First-principles data

We ran r²SCAN on SrLu2HfO6 (R-3) (on the lattice of SrLa2HfO6) and found that its elastic Debye temperature is 365.5 K.
When orthorhombic NbIr<sub>2</sub>Co (Amm2) is calculated with GGA-PBEsol, the elastic Debye temperature is 449.1 K.
When tetragonal Zr<sub>2</sub>N<sub>2</sub>O (I4/mmm) is calculated with GGA-PBEsol, the elastic Debye temperature is 388.6 K.
When orthorhombic Cr<sub>2</sub>Fe (Cmcm) is calculated with MEAM (force field), the elastic Debye temperature is 520.3 K.
We ran r²SCAN on ScB4N5 (I-4) and found that its elastic Debye temperature is 1105 K.
We ran GFN1-xTB (tight binding) on monoclinic B<sub>4</sub>NP<sub>2</sub>As (Pm) and found that its elastic Debye temperature is 790.9 K.
When tetragonal VRh<sub>2</sub> (I4/mmm) is calculated with HSE06, the elastic Debye temperature is 422.8 K.
When moissanite-6H (SiC) is calculated with GGA-PBEsol, the elastic Debye temperature is 1144 K. In the lab, it shows a Debye temperature of 1200 K (6H, 300 K).
We ran PET-MAD-S 1.6 (machine-learned potential) on monoclinic Ir<sub>3</sub>Rh<sub>3</sub>Pt<sub>2</sub>Al<sub>8</sub> (C2/m) (remark: doubtful: it relaxed to a cell whose proportions differ from the given one's by over 8%) and found that its elastic Debye temperature is 346.3 K.
When orthorhombic MgCdHg<sub>2</sub>Te<sub>4</sub> (Pmm2) is calculated with GGA-PBEsol, the elastic Debye temperature is 148.7 K.
When Cs2PtAs2 (Cmcm) is calculated with GGA-PBEsol, the elastic Debye temperature is 128.1 K.
When orthorhombic BeCd<sub>3</sub>Se<sub>2</sub>Te<sub>2</sub> (Pmm2) is calculated with GGA-PBEsol, the elastic Debye temperature is 196.4 K.
When tetragonal BeCo<sub>2</sub>Si (P4/mmm) is calculated with HSE06, the elastic Debye temperature is 742.3 K.
We ran GGA-PBEsol on monoclinic AlBiO<sub>3</sub> (C2/m) and found that its elastic Debye temperature is 322.8 K.
When Ga6PAs2Sb3 (P1) is calculated with PET-MAD-S 1.6 (machine-learned potential), the elastic Debye temperature is 292.4 K.
When rhombohedral CdSnCl<sub>6</sub> (R-3) is calculated with optB88-vdW, the elastic Debye temperature is 229.2 K.